At the r2SCAN level, the (001) surface of Rb2K4O [P21/m] (remark: perhaps lowered by a distortion) shows a surface formation energy of 0.1 J m⁻². At the HSE06 level, hexagonal Mg2W3O8 [P63mc, hexagonal] shows a magnetic moment of 0.0 μB/atom. According to HSE06+D3, tetragonal HgZnTe2 [I-42d, tetragonal] has a mean atomic volume of 30 Å3/atom. According to r2SCAN, Hf2Zr2CuAu [P4/mmm] has a mean atomic volume of 20 Å3/atom.